1. V2RhPt5 (Amm2): r²SCAN η_Q(Rh) 0.06
2. CoRh2Ir2 (Immm, No. 71): r²SCAN η_Q(Co) 0.33, η_Q(Rh) 0.25